ScGe₂SbS₅ (space group P3m1), free-standing 2D crystal, thickness 1 layer
functional: HSE06
remark: doubtful
EA: 5.68 eV